When the reaction O-H* + MoCl5 → O-MoCl4* + HCl at a full inhibitor layer of butanoic acid (bound by nPrCOOH + OH* → C4H7O2* + H2O; 3.4 per nm²) on amorphous SiO2 with 4.1 OH per 100 Å² of surface (at a gas pressure of 10 Pa, in a 1.45 nm² simulation cell) is calculated with transition-state theory on rev-vdW-DF2//r2SCAN+rVV10 (remark: not checked against measurements; an unconfirmed saddle; one patch of a glass that a learned potential made; the separated products may be too high; the slab has a lower form; with estimated vibrations), the log10 of the net turnover frequency in s⁻¹ at 250 °C, neglecting competing reactions is -17.2, the log10 of the net turnover frequency in s⁻¹ at 400 °C, neglecting competing reactions is -13.5 and the log10 of the net turnover frequency in s⁻¹ at 550 °C, neglecting competing reactions is -11.1.